Calculated properties

We ran MACE-MPA-0 (machine-learned potential) on the (100) surface of Ti2VC3 (I4/mmm) (7.5 Å film) and found that its E_surf is 3.19 J m-2. When the (010) surface of Pb3SeTe2 (C2/c) (6.7 Å film) is calculated with PBEsol, the E_surf is 0.53 J m-2. We ran PBEsol on the (0001) facet of hexagonal Cr-Pt compound CrPt3 (P63/mmc, no. 194) (11.2 Å thick film) and found that its E_surf is 2.04 J m-2. When the (001) facet of tetragonal iridium nickel silicide (IrNiSi) (P4/nmm, no. 129) (11.9 Å thick film) is calculated with PBEsol, the E_surf is 2.45 J m-2.